Computed values

At the DFT-PBEsol level, WZrGe2 in P-6m2 (on the lattice of WTiGe2) shows a mean Fermi speed of 4.239 10⁵ m/s, a direction-averaged ω_p of 5.142 eV, a bare in-plane plasma frequency ω_p,ab of 5.720 eV, a Drude ħω_p (c-axis component) of 3.728 eV, a ⟨ρλ⟩ (orientational average) of 12.58 10⁻¹⁶ Ω m² and a (ρλ)_ab of 9.868 10⁻¹⁶ Ω m².
According to PET-MAD-S 1.6 (machine-learned potential), NbW₂RuN₄ in P3m1 has a lowest Γ-point phonon frequency excluding acoustic modes (imaginary reported as negative) of 79.63 cm⁻¹.
At the OFR2 level, Heusler MnNi2Sb in Fm-3m shows a ΔH_f of -0.1 eV per atom.
At the DFT (LDA) level, TePI in P3m1 shows a theoretical energy gap of 0.8 eV.
According to HSE06+D3(BJ), HfCl3Br in Pmn21 has a theoretical minimum direct energy gap of 5.646 eV.
According to r2SCAN+D3(BJ)-ATM, K₃InNb₂O₈ in P3̄m1 has a V/N of 16 Å3/atom.
At the PET-MAD-S 1.6 (machine-learned potential) level, SrMg2PtPb in Fmm2 shows a V/N of 25 Å3/atom.
At the MN15 level, InGa₃Te₃S in P3m1 (+2% biaxial strain in the (0001) plane, other dimensions held) shows a theoretical minimum direct energy gap of 2.097 eV.